Computed values

Compound & Symmetry & Case & Method & Remark & Result \\
\hline
BN & No. 216 & Y on B's site at the coherent twin boundary on (111), a rotation twin, charge 0 & r²SCAN & not checked against measurements & segregation energy at the site closest to the fault plane (negative = bound) -0.172 eV; segregation energy at the lowest-energy site near the fault (negative = bound) -0.783 eV; Δγ per 1% of sites (dilute random solution estimate) -18.0 mJ/m² \\
Cu & Fm-3m & Au on Cu's site at the coherent twin boundary on (111) & RPBE on r2SCAN geometries & not checked against measurements & segregation energy at the site closest to the fault plane (negative = bound) -0.007 eV \\
Al in place of one Si atom 0.4 Å below the Sc-terminated ScSi(010) surface & - & axes c < a < b & rev-vdW-DF2 & this method missed its lab check on pure metals; run without spin, though it may be magnetic; reference state: run without spin, though it may be magnetic & energy of the impurity at this site relative to the same kind of site 5.4 Å deep (negative means more stable here) -0.26 eV \\
Zr & P63/mmc & Cr on Zr's site at the I2 stacking fault on (0001) & PBEsol on r2SCAN geometries & not checked against measurements & segregation energy at the site closest to the fault plane (negative = bound) 0.030 eV; segregation energy at the lowest-energy site near the fault (negative = bound) -0.092 eV \\
NiAl & Pm-3m & Hf on Ni's site at the antiphase boundary on (112), with a shift of 1/2[11-1] & RPBE on r2SCAN geometries & not checked against measurements; the reference site may not be converged; may be too low, as whole planes slid & segregation energy at the site closest to the fault plane (negative = bound) -1.407 eV \\
SiC & No. 216 & Sc on Si's site at the intrinsic stacking fault on (111), charge -1 & r2SCAN (VASP) & not checked against measurements; uncertain by about 0.01 eV from the potential step across the fault & dopant segregation energy at the site closest to the fault plane, taken from the side of the polar fault with the lower dopant energy, negative values meaning segregation is favored -0.153 eV \\
AlAs & F-43m & Tl on Al's site at the antiphase boundary on (110), after sliding sideways from the ideal structure, charge 0 & r²SCAN & not checked against measurements; the reference site may not be converged & segregation energy at the site closest to the fault plane (negative = bound) -0.643 eV \\
Al & No. 225 & Ti on Al's site at the coherent twin boundary on (111) & r2SCAN (VASP) & not checked against measurements; the reference site may not be converged & segregation energy at the site closest to the fault plane (negative = bound) -0.003 eV \\